Simulation summary

Formula & Space group & Method & Bulk modulus K [GPa] \\
\hline
tetragonal Al4RhSrSi2 & No. 123 & PET-OMAD-S (machine-learned potential) & 83 \\
CaZrZnGa & F-43m & MACE-MPA-0 (machine-learned potential) & 61 \\
tetragonal CuZnCa & No. 129 & MACE-MPA-0 (machine-learned potential) & 39 \\
Cs2HgClBr3 & Immm & PET-OMAD-S (machine-learned potential) & 16 \\
cubic SnFeMnTa & No. 216 & HSE06 & 235 \\
tetragonal In3AgAs2S2 & No. 115 & PBEsol & 59 \\
rhombohedral Zn2HgMg2Se5 & No. 160 & PET-OMat-S+D3(BJ) (machine-learned potential) & 53 \\
tetragonal Sc2BaO2 & No. 139 & HSE06 & 42 \\